Computed values

Task: estimate the DFT (PBE) result for the (001) surface plane of Cd1 Cl1 S2 Sb1 in Pnma, orthorhombic (12.8 Å slab).
Answer: surface energy 0.21 J/m²

Q: What does PET-OMat-S (machine-learned potential) give for the (110) surface plane of Ge1 La1 Pt1 in I4_1md, tetragonal (6.0 Å slab)?
A: The surface energy is 0.93 J/m².